Task: estimate the PBEsol result for the Zr-Zn compound Zr2Zn3 in Fdd2 (remark: without LO-TO splitting).
Answer: ω_max(Γ) 253 cm-1

Task: estimate the LDA result for orthorhombic perovskite VCaO3.
Answer: mean density of states in a window of roughly ±0.4 eV centred on EF 0.388 states/eV per atom

Task: estimate the r2SCAN result for a neutral Ga-on-P antisite (site 1 of 2) in Ga4P2AsSb in Pm (32-atom cell, from the pure elements).
Answer: formation energy 1.9 eV

Q: What does PET-OMat-S (machine-learned potential) give for the Co-Ga-Al-In compound Co3GaAl2In in C2/m?
A: The volume per atom is 14 Å^3/atom.

Task: estimate the HSE06 result for tantalum vanadium silicide (Ta4V2Si5) in C2/c.
Answer: mean density of states in a window of roughly ±0.4 eV centred on EF 0.406 states/eV per atom

Task: estimate the HSE06 result for Mn on the Hf site in dihafnium sulfide in P63/mmc (1 in 16).
Answer: substitution energy E_sub 0.9 eV

Task: estimate the HSE06 result for a neutral Ga interstitial in Ga6NAs4Sb in Cm (36-atom cell).
Answer: mean density of states in a window of roughly ±0.4 eV centred on EF 0.119 states/eV per atom

Q: What does PET-MAD-S 1.6 (machine-learned potential) give for V5W4 in I4/mmm?
A: The elastic constant C44 is 60.54 GPa, the largest normal-mode wavenumber at the simulation cell's Brillouin-zone center is 276.8 cm-1, the polycrystalline Poisson's ratio ν (Hill average) is 0.339, the polycrystalline longitudinal sound velocity is 4.764 km s⁻¹, the transverse acoustic velocity vT in polycrystalline form is 2.349 km s⁻¹ and the ΘD (elastic) is 321.0 K.

Task: estimate the HSE06 result for Sc3URe8 in P3m1.
Answer: calculated E_gap 0.0 eV

Q: What does SOGGA give for a (110) film of TiTa2Ru4Al (about 9 Å thick, with Ag for the outermost Al)?
A: The E_vac − EF is 4.7 eV.

Q: What does r2SCAN give for Hf5ZrFeSn2 in Amm2?
A: The D_calc is 11.37 g/cm3, the mean nearest-neighbour distance is 2.798 Å, the cell parameter a is 3.380 Å, the unit-cell parameter b is 13.82 Å, the lattice parameter c is 7.983 Å and the Zr–neighbour distance averaged over the 2 closest atoms is 2.564 Å.

Task: estimate the PBEsol result for a neutral missing Co atom in Mn-Co-Al compound MnCo2Al in P4/mmm (32-atom cell, from the pure elements).
Answer: formation energy 1.8 eV